{"formula": "MgZnTe2", "sg": "Pmc21", "case": "+2.4% biaxial strain in the (100) plane", "xc": "OFR2", "volume [Å³/atom]": 31.2}
{"formula": "MgFePt2", "sg": "P4/mmm, no. 123", "case": "+1% (001) biaxial strain, out-of-plane dimension fixed", "xc": "revTPSS", "density of states within about 0.2 eV of the Fermi level [states/eV per atom]": 0.506, "mean Fermi velocity [10⁵ m/s]": 5.135, "spin polarisation near the Fermi level [%]": -50.18, "largest spin moment on one atom [μB]": 3.104, "energy relative to the unstrained cell [meV/atom]": 3.257, "mean in-plane stress, positive in tension [GPa]": 3.370}
{"formula": "Pb5Si3", "sg": "Pm, no. 6", "xc": "MACE-MPA-0 (machine-learned potential)", "remark": "without LO-TO splitting", "top optical phonon [cm-1]": 267}
{"formula": "Rb3ClBr2", "sg": "P-3m1, no. 164", "case": "keeping the Cs3ClBr2 lattice", "xc": "HSE06 hybrid DFT", "mean distance to the nearest neighbour [Å]": 3.608, "mean distance from the Rb site to its 6 nearest neighbours [Å]": 3.624}
{"formula": "RbK2LaCl6", "sg": "R3, no. 146", "case": "[0001] axis strained uniaxially by +3%", "xc": "HSE06 hybrid DFT", "calculated band gap [eV]": 6.65}
{"formula": "VPd2Ag", "sg": "P4/mmm, no. 123", "xc": "r2SCAN meta-GGA", "density of states within about 0.2 eV of the Fermi level [states/eV per atom]": 0.899, "mean Fermi velocity [10⁵ m/s]": 3.488}
{"formula": "Ge6SSeTe4", "sg": "P3m1", "xc": "r2SCAN+rVV10", "calculated smallest direct gap [eV]": 0.720}
{"formula": "RbCd4P2As", "sg": "R-3m", "xc": "GGA-PBEsol", "lowest optical phonon at the zone centre (negative if imaginary) [cm⁻¹]": 35.74}